Computed values

Compound, Symmetry, System, Method, Averaged surface energy E_surf [J m⁻²], Mean direction-averaged surface stress (tensile positive) [N/m]
C14 HfAl2, -, "(10-11) face, terminated by half a layer of Hf over 2 Al and, on the other side, terminated by half a layer of Hf over HfAl", DFT (r2SCAN), 1.84, 2.2
CeCo3B2 (cerium cobalt boride), No. 191, "(10-11) face, terminated by Co over B and, on the other side, terminated by B over CeCo2", DFT (r2SCAN), 2.13, 2.7